the V₄AuAlC₂ (112̄0) surface (No. 187) (7.2 Å thick film) was studied in DFT (r2SCAN), where its mean nearest-neighbour distance equals 2.136 Å, its slab thickness between the outermost nuclei equals 6.194 Å and its min. internuclear distance equals 1.886 Å.

Within DFT (r2SCAN), the Hf₃GaN (110) surface (No. 63) (6.4 Å thick film) is found to have a mean nearest-neighbour distance of 2.255 Å, a slab thickness between the outermost nuclei of 5.203 Å and a min. internuclear distance of 2.039 Å.

Within DFT (r2SCAN), the (010) surface of ScInZnSe3 (P21/m) (7.7 Å film) is found to have a mean nearest-neighbour distance of 2.535 Å, a slab thickness between the outermost nuclei of 6.594 Å and a min. internuclear distance of 2.313 Å.

A sheet of CoTeS (P3m1) (2 layers) was studied in r2SCAN+rVV10, where its mean nearest-neighbour distance equals 2.339 Å, its height difference Δz between the highest and lowest atoms equals 8.274 Å and its mean spacing of neighbouring layers equals 5.612 Å.

Within DFT (r2SCAN), the Hf₂IrSi₂ (100) surface (No. 127) (6.2 Å thick film) is found to have a mean nearest-neighbour distance of 2.556 Å, a slab thickness between the outermost nuclei of 5.185 Å and a min. internuclear distance of 2.395 Å.

the fluorite neptunium dioxide (110) surface (3.8 Å thick film) was studied in DFT (PBEsol), where its mean nearest-neighbour distance equals 2.123 Å, its slab thickness between the outermost nuclei equals 1.897 Å and its min. internuclear distance equals 2.123 Å.

The (001) surface of FePd3Au (C2/c) (6.7 Å film) was studied in DFT (PBEsol), where its mean nearest-neighbour distance equals 2.659 Å, its slab thickness between the outermost nuclei equals 4.657 Å and its min. internuclear distance equals 2.578 Å.

The (110) surface of CaLaAuZn (F-43m) (7.7 Å film) was studied in DFT (r2SCAN), where its mean nearest-neighbour distance equals 3.086 Å, its slab thickness between the outermost nuclei equals 5.343 Å and its min. internuclear distance equals 2.936 Å.

the aluminum (110) surface (No. 139) (4.0 Å thick film) was studied in DFT (PBEsol) (remark: doubtful: the k-mesh, or the interpolation on it, may be too coarse), where its mean nearest-neighbour distance equals 2.835 Å and its min. internuclear distance equals 2.835 Å.

Within hybrid DFT (HSE06), the ordered InP₀.₂As₀.₈ (010) surface (No. 44) (10.7 Å thick film) is found to have a mean nearest-neighbour distance of 2.599 Å, a slab thickness between the outermost nuclei of 9.026 Å and a min. internuclear distance of 2.593 Å.

Within DFT (PBEsol), a (10-10) film of CaAuSb (about 8 Å thick, with Ag for the outermost Au) is found to have a mean nearest-neighbour distance of 2.831 Å, a height difference Δz between the highest and lowest atoms of 6.721 Å and a minimum distance d_min from a substitution site to any atom in the rest of the slab of 2.682 Å.

the FePSe (001) surface (No. 14) (7.9 Å thick film) was studied in DFT (r2SCAN), where its mean nearest-neighbour distance equals 2.191 Å, its slab thickness between the outermost nuclei equals 6.397 Å and its min. internuclear distance equals 2.093 Å.

Within DFT (r2SCAN), the (110) surface of Ta2WCu (P4/mmm) (4.6 Å film) is found to have a mean nearest-neighbour distance of 2.598 Å, a slab thickness between the outermost nuclei of 2.259 Å and a min. internuclear distance of 2.576 Å.

the Zr₄RhGa (100) surface (No. 97) (16.6 Å thick film) was studied in DFT (r2SCAN), where its mean nearest-neighbour distance equals 2.728 Å, its slab thickness between the outermost nuclei equals 14.86 Å and its min. internuclear distance equals 2.546 Å.

Within DFT (r2SCAN), the (001) surface of PbO2 (Pnma) (11.3 Å film) is found to have a mean nearest-neighbour distance of 2.114 Å, a slab thickness between the outermost nuclei of 10.57 Å and a min. internuclear distance of 2.000 Å.

the Ru₂Ir₃Co₂ (100) surface (No. 12) (4.3 Å thick film) was studied in DFT (r2SCAN), where its mean nearest-neighbour distance equals 2.518 Å, its slab thickness between the outermost nuclei equals 3.415 Å and its min. internuclear distance equals 2.507 Å.

Within hybrid DFT (HSE06), the ordered CaS₀.₈Se₀.₂ (010) surface (No. 12) (4.0 Å thick film) is found to have a mean nearest-neighbour distance of 2.661 Å, a slab thickness between the outermost nuclei of 2.612 Å and a min. internuclear distance of 2.642 Å.

Within DFT (r2SCAN), the HfCo₂P₂ (101̄1) surface (No. 164) (13.9 Å thick film) is found to have a mean nearest-neighbour distance of 2.240 Å, a slab thickness between the outermost nuclei of 12.35 Å and a min. internuclear distance of 2.100 Å.

Within r2SCAN+D3(BJ), a sheet of TaSn₂S₆ (No. 12) (1 layer thick) is found to have a mean nearest-neighbour distance of 2.501 Å, a height difference Δz between the highest and lowest atoms of 3.002 Å, a cell parameter a of 3.553 Å and a lattice parameter b of 19.32 Å.

Within DFT (r2SCAN), the (11-20) surface of LaAu4AgGa2 (R-3m) (6.7 Å film) is found to have a mean nearest-neighbour distance of 2.701 Å, a slab thickness between the outermost nuclei of 5.189 Å and a min. internuclear distance of 2.575 Å.

the CoPt₂Ni₂ (112̄0) surface (No. 160) (9.2 Å thick film) was studied in DFT (PBEsol), where its mean nearest-neighbour distance equals 2.423 Å, its slab thickness between the outermost nuclei equals 8.016 Å and its min. internuclear distance equals 2.317 Å.

Within DFT (PBEsol), a (110) film of YSc₂Ni₃ (t ≈ 9 Å, outermost Sc atoms replaced with Ti) is found to have a mean nearest-neighbour distance of 2.456 Å, a height difference Δz between the highest and lowest atoms of 7.366 Å and a minimum distance d_min from a substitution site to any atom in the rest of the slab of 2.308 Å.

Within DFT (r2SCAN), the BaFeTeO₆ (112̄0) surface (No. 149) (7.6 Å thick film) is found to have a mean nearest-neighbour distance of 1.937 Å, a slab thickness between the outermost nuclei of 7.876 Å and a min. internuclear distance of 1.649 Å.

the BaPdAg₂ (112̄0) surface (No. 166) (6.9 Å thick film) was studied in DFT (r2SCAN), where its mean nearest-neighbour distance equals 2.851 Å, its slab thickness between the outermost nuclei equals 4.821 Å and its min. internuclear distance equals 2.693 Å.

The (100) surface of YCuSb2 (P4/nmm) (8.5 Å film) was studied in DFT (r2SCAN), where its mean nearest-neighbour distance equals 2.756 Å, its slab thickness between the outermost nuclei equals 6.830 Å and its min. internuclear distance equals 2.526 Å.

the ScSeS (100) surface (No. 2) (11.2 Å thick film) was studied in hybrid DFT (HSE06), where its mean nearest-neighbour distance equals 2.439 Å, its slab thickness between the outermost nuclei equals 9.999 Å and its min. internuclear distance equals 2.377 Å.

Within DFT (r2SCAN), the (101) surface of Nb4GaGe (P4/mcc) (6.0 Å film) is found to have a mean nearest-neighbour distance of 2.593 Å, a slab thickness between the outermost nuclei of 4.599 Å and a min. internuclear distance of 2.555 Å.

Within DFT (r2SCAN), the IrRhNi₂Al₄ (110) surface (No. 123) (4.1 Å thick film) is found to have a mean nearest-neighbour distance of 2.472 Å, a slab thickness between the outermost nuclei of 2.243 Å and a min. internuclear distance of 2.437 Å.

Within DFT (r2SCAN), the CuAl2-type iron digermanide (100) surface (11.6 Å thick film) is found to have a mean nearest-neighbour distance of 2.466 Å, a slab thickness between the outermost nuclei of 10.78 Å and a min. internuclear distance of 2.409 Å.

the V₂CrB₆ (101̄0) surface (No. 191) (4.4 Å thick film) was studied in DFT (PBEsol), where its mean nearest-neighbour distance equals 1.871 Å, its slab thickness between the outermost nuclei equals 3.011 Å and its min. internuclear distance equals 1.677 Å.

the SrAu₂Sn₂ (010) surface (No. 11) (6.9 Å thick film) was studied in DFT (r2SCAN), where its mean nearest-neighbour distance equals 2.882 Å, its slab thickness between the outermost nuclei equals 5.294 Å and its min. internuclear distance equals 2.705 Å.

Within DFT (r2SCAN), the BaRh₂Si₂ (010) surface (No. 14) (13.3 Å thick film) is found to have a mean nearest-neighbour distance of 2.497 Å, a slab thickness between the outermost nuclei of 12.19 Å and a min. internuclear distance of 2.250 Å.